Computed values

With LDA, we obtain for IrInAs in F-43m a calculated band gap E$_g$ of 0.00 eV.
Calculations on Sn$_2$VMoS$_8$ in C2/m with r²SCAN yield a calculated band gap E$_g$ of 0.00 eV.